| Crystal | Space group | System | Method | Result |
|---|---|---|---|---|
| barium zirconium nitride (BaZrN2) | #122 | - | OFR2 | hole eff. mass (directional harmonic avg.) 0.917 m₀ |
| lithium lutetium platinum germanide (LiLuPtGe) | #216 | on the lattice of LiLuNiGe | r2SCAN | bulk modulus K 191 GPa |
| Nb3Si2 | P4/mbm | -1.6% biaxial strain in the (100) plane | MACE-MPA-0 (machine-learned potential) | strain energy Es 10.02 meV/atom; average in-plane normal stress (+ tensile, − compressive) -6.576 GPa |
| Ti2Ta3Si4 | P21/c | - | HSE12+SOC | density of electronic states g(E) within roughly 0.4 eV on either side of the Fermi level 0.294 states/eV per atom |